Simulation summary

## amorphous In-Ga oxide (In:Ga = 1:1), O atom (neighbours Ga at 1.82 Å (which has 5 O), In at 2.19 Å (5 O), In at 2.23 Å (6 O), In at 2.58 Å (7 O); 2.36 Å from the defect) at an O vacancy with one H 2.4 Å away (charge -1; as H on metal; the missing O was bonded to 1 In and 2 Ga; the metals nearest to the vacant site are Ga at 1.3 Å, In at 1.9 Å, Ga at 2.2 Å, Ga at 3.6 Å and In at 3.6 Å)
LAK on r²SCAN geometries results
remark: such values missed their lab check; a learned potential made the glass; metals trap two of the electrons, and in HSE06 such forms are almost never as stable as charge +1
¹⁷O C_Q: 2.20 MHz
asymmetry parameter of the nuclear quadrupole interaction: 0.49

## atomic N overlayer on the Si-Ti co-terminated (0001) face of Ti5Si3, cell cross-section 1.44 nm^2
rev-vdW-DF2 results
remark: the program warned about an electronic state
surface work function at 0.7 adsorbates/nm²: 4.57 eV
mean net charge per adsorbate from Bader analysis, coverage 0.7 per nm²: -1.76 e

## monoclinic HfO2 [No. 14], mercury substitutional on hafnium, charge -1, spin 1/2, about C1 symmetry, nucleus: Hf with 7 O at 2.01 to 2.32 Å, 4.65 Å from the atom with the most spin
r²SCAN on HSE06 geometries results
integrated spin magnetization in the atom's Voronoi volume: 0.002 electrons

## La-doped antipolar orthorhombic Pbca ZrO2 with 6.25% La on the cation sites and 1.56% charge-compensating O vacancies on the O sites, polar-phase (001) in-plane lattice, ε∥ = +2%, this phase in its lowest-energy epitaxial orientation, single quasirandom Zr30La2O63 supercell
HSE06 on r²SCAN+rVV10 geometries results
remark: not checked against measurements
shift of the highest occupied level from its position in the polar Pca2_1 film, using anion alignment: -0.04 eV
CBM relative to the polar Pca21 film's CBM, anion-aligned: 0.19 eV

## the aqueous cleavage of the Si-N bond of SiF3-NHSi(CH3)3 (a cluster model of SiCN) by OH⁻, 3 further explicit waters, etchant at 1 mol/L, associative path
r²SCAN-D4/SMD//B3LYP-D4 results
remark: this method missed its lab check
fourth transition-state free energy with respect to infinitely separated reactants (silicon–nitrogen bond cleavage, 25 °C): -27.2 kJ mol⁻¹
Gibbs free energy of the product complex relative to the separated reactants at 25 °C: -85.7 kJ mol⁻¹

## In-Ga-Zn oxide (amorphous, 3:1:1 metal atomic ratio), In atom (with a share of the trapped electrons; neighbours O at 2.13, 2.13 and 2.18 Å; nearest metal Ga at 2.60 Å; 2.73 Å from the defect) at interstitial H (charge -1; as a hydroxyl; nearest metals In at 2.7 Å, In at 2.7 Å, In at 2.7 Å, In at 2.8 Å and Ga at 3.1 Å)
HSE06 ΔSCF on r²SCAN geometries results
remark: not checked against measurements; a learned potential made the glass; metals trap two of the electrons, and in HSE06 such forms are almost never as stable as charge +1; includes a lasting rearrangement of the glass; without the cell's charged background, about 0.2 eV higher per unit of positive charge
In 3d core-level shift (CLS) from the mean In binding energy in the pristine film: 0.10 eV

## gaseous SiH2(CF3), name: dihydrido(trifluoromethyl)silicon
binary-encounter-Bethe (BEB) theory on G0W0 levels//ωB97X-D3(BJ) results
remark: not checked against measurements
electron energy at the ionization cross section maximum: 92 eV

## clean InAs(110) surface, reaction GeH4(g) → GeH3* + H* (dissociative adsorption; GeH3 goes to the In atom and H to the As atom) at two bonded surface atoms (bare In and bare As), periodic surface cell, 1.57 nm²
r²SCAN+rVV10 results
QTAIM (Bader) charge of the reacting As atom at the transition state: -0.61 e
QTAIM (Bader) charge of the reacting In atom at the transition state: 0.76 e
QTAIM (Bader) charge of the reacting Ge atom at the transition state: 0.88 e
QTAIM (Bader) charge of the reacting H atom at the transition state: -0.16 e

## clean adatom-covered Ge(111)-(2×2) surface, reaction Sb(CH3)3(g) → Sb(CH3)2* + CH3* (dissociative adsorption; Sb(CH3)2 goes to the Ge adatom and CH3 to the Ge rest atom) at an adatom and the nearest rest atom (bare Ge and bare Ge), periodic surface cell, 1.66 nm²
HSE06-D3(BJ)//r²SCAN+rVV10 results
remark: r2SCAN+rVV10 missed its lab check on barriers; a higher saddle may lie on the way; a spin crossing wasn't calculated; its electronic state is in doubt
barrier height referenced to the adsorbed state: 1.60 eV
apparent activation energy (TS relative to the separated reactants): 0.41 eV
reverse barrier: 2.28 eV
overall energy barrier (largest rise from any state to a later one): 1.60 eV

## amorphous InGaZnO4 quenched at 3 K/ps, O atom (bonded to 1 In, 1 Ga and 1 Zn; 2.64 Å from the defect) at interstitial H (charge -1; as a hydroxyl; nearest metals Zn at 2.5 Å, In at 2.5 Å, Zn at 2.5 Å, In at 2.6 Å and Zn at 2.6 Å)
r2SCAN results
remark: such values missed their lab check; a learned potential made the glass; it may ionize in a larger cell; metals trap two of the electrons, and in HSE06 such forms are almost never as stable as charge +1; includes a lasting rearrangement of the glass
¹⁷O C_Q: 5.05 MHz
asymmetry parameter of the nuclear quadrupole interaction: 0.23

## SiMe3(NMe2) adsorbed on AlN(0001), with three F for every four top Al atoms, coverage 1.00 per nm², intact
ωB97M-V//r²SCAN+rVV10 results
remark: not checked against measurements; the slab has an unscreened polarization field; a bond of the surface opens
adsorption energy, defined as E(adsorbate/surface) − E(surface) − E(free adsorbate): -2.29 eV

## SiH3Cl adsorbed on Sc/Si-terminated ScSi(010) (axes c < a < b)
detailed balance with unit sticking on r²SCAN+rVV10//rev-vdW-DF2 results
remark: the same calculation in rev-vdW-DF2 missed its lab check on binding energies; some starts fell apart, so it may be short-lived
log10 k_des (s⁻¹) at 200 °C: 2.1
log10 k_des (s⁻¹) at 300 °C: 4.6
log10 k_des (s⁻¹) at 400 °C: 6.3

## wurtzite CdS, manganese substitutional on cadmium
r²SCAN+rVV10 with HSE06 band edges results
remark: not converged with the cell's size; less sure for a partly filled d or f shell; this method missed its lab check
(0/+1) thermodynamic transition level above the valence band edge: 0.27 eV
(0/+1) thermodynamic transition level below the conduction band edge: 1.96 eV

## 4H-SiC, ruthenium substitutional on silicon, 4H, hexagonal Si site, charge state +1, 1 unpaired electron
PBEsol results
remark: rough, as its electronic state depends on the k-points; the force constants are rough; sensitive to a small gap between the defect's levels
k_stretch(Ru–C) for the 3 nearest C atoms: 11.9 eV/Å²
bond-stretching force constant k between Ru and its 4th closest C atom: 12.3 eV/Å²

## HfZrO4 [Pc], Zn on Hf's site, net spin 1 μB at charge -1 and 0 μB at charge -2
HSE06 results
remark: one charge is never the lowest (negative U); such energies were too low in their lab check
vertical photoluminescence energy for electron capture at charge -1: 3.20 eV

## monoclinic Ga2O3, carbon–vacancy defect pair (C_O–v_O), at O sites with 3 Ga neighbors (average 1.91 Å) and 4 Ga neighbors (average 2.01 Å), spin moment 0 μB in the +2 charge state and 1 μB in the +1 charge state, with the +2 charge state in a metastable structure
HISS results
remark: one charge is never the lowest (negative U); the host also self-traps holes; such values missed their lab check
classical (Franck-Condon) emission energy for radiative hole capture at charge +1: 1.40 eV
vertical optical ionization energy, hole to the valence band, initial charge state +2: 3.44 eV

## α-Al2O3 [R-3c], Mn on Al's site, net spin 3 μB at charge +1 and 4 μB at charge 0
r²SCAN + one-dimensional multiphonon theory with HSE06 coupling results
remark: a lower electronic state was found; depends on where the coupling is taken; such values missed their lab check badly, and real capture can be far faster
direct NMP hole capture cross section, 300 K, charge state 0: 4.8e-20 cm²

## reaction SiBrN(CH3)2* → SiN(CH3)2* + Br* on Si-terminated ZrSi2(021) (axes c < a < b)
harmonic transition-state theory on rev-vdW-DF2 results
remark: this method missed its lab check on barriers; the barrier may be too low, as DFT didn't follow the whole path
log10 of the forward rate coefficient in s⁻¹ at 200 °C: 11.1
log10 of the forward rate coefficient in s⁻¹ at 300 °C: 11.4
log10 of the forward rate coefficient in s⁻¹ at 400 °C: 11.5
log10 of the reverse rate coefficient in s⁻¹ per surface site at 300 °C, for unit coverages of the reacting species: 3.7

## the reaction Ni(cyclo[C(CHCH3)CHCHCHCH])* → Ni* + cyclo[C(CHCH3)CHCHCHCH]* on Ni(111)
harmonic transition-state theory on r²SCAN+rVV10//rev-vdW-DF2 results
remark: the same calculation in rev-vdW-DF2 missed its lab check on barriers; an adsorbate's ring lies on the surface, and has nearly left its metal
log10 of the forward rate coefficient in s⁻¹ at 200 °C: 9.2
log10 of the forward rate coefficient in s⁻¹ at 300 °C: 9.8
log10 of the forward rate coefficient in s⁻¹ at 400 °C: 10.2

## reactant complex for gas-phase abstraction from Ta(CH3O)5 by CH3 to give Ta(CH3O)4(HCHO) and CH4, doublet state
ωB97X-D3(BJ) results
S − S(separated reactants) at 298 K and 1 bar: -110.0 J/(mol K)
Hirshfeld group charge Q of the atoms originating from the first reactant: -0.02 e
excess of spin-up over spin-down electrons on the first reactant's atoms: 0.04

## amorphous In-Ga-Zn oxide (In:Ga:Zn = 1:2:1), O atom (neighbours Ga at 1.78 Å (which has 4 O), Ga at 1.80 Å (4 O); 3.77 Å from the defect) at an O vacancy (charge 0; the missing O was bonded to 1 In and 2 Ga; nearest metals Ga at 1.4 Å, Ga at 1.5 Å, In at 3.3 Å, In at 3.4 Å and Ga at 3.5 Å)
r²SCAN with a full core hole results
remark: such values missed their lab check; a learned potential made the glass; includes a lasting rearrangement of the glass
E_onset(with defect) − E_onset(without defect) for the same atom's O K-edge absorption: -0.61 eV
centre-of-gravity shift of the O K-edge absorption spectrum with respect to the same atom in the defect-free cell: -0.05 eV

## substitutional defect Ni_S in an unsupported 1T-SnS2 sheet one monolayer thick
HSE06 results
remark: the same atoms are lower as another defect; such sites, shapes and spins missed their lab check
net spin polarization N_↑ − N_↓ in the +2 charge state: 2 μ_B
d(Ni–S) to the nearest neighbour at q = +2: 2.28 Å
q_Bader(Ni), charge state +2: 0.68 e
net spin polarization N_↑ − N_↓ in the +1 charge state: 1 μ_B
d(Ni–S) to the nearest neighbour at q = +1: 2.25 Å
height of the Ni atom above the outermost atomic plane (q = +1): 0.05 Å

## reaction Ru(dmbd)(CO)3* → Ru(CO)3* + dmbd* on Ru(10-15) precovered with 11.8 H per nm², 1.69 nm² cell, dmbd: 2,3-dimethylbutadiene
rev-vdW-DF2 results
remark: this method missed its lab check on clean surfaces' barriers; DFT didn't follow the whole path
transition-state energy referenced to the vapour-phase reactant: -2.10 eV

## Zr–O bond cleavage in the zirconium silicate cluster model Zr(OH)3–OSi(OH)3 by HF with H3O⁺ in aqueous solution, 3 additional explicit water molecules, 1 M preassociated etchant, incoming ligand binds to the metal first
ωB97M-V/SMD//B3LYP-D4 results
remark: this method missed its lab check; the metal has fewer neighbors than in many solids, so may react far more easily than its film; the metal may hold too few waters; ωB97M-V's barriers on metals are below measured ones; forms with a further bridge, which can be much lower, were left out
ΔG‡ component at 25 °C from the electronic energy in vacuum: 53.7 kJ mol⁻¹
continuum solvation contribution to ΔG‡ at 25 °C: -5.7 kJ mol⁻¹
contribution of the zero-point energy change to the free energy of activation at 25 °C: 2.9 kJ mol⁻¹
thermal enthalpy part of the Gibbs energy barrier at 25 °C: -4.0 kJ mol⁻¹
entropy term (-TΔS) of the free energy barrier at 25 °C: 9.2 kJ mol⁻¹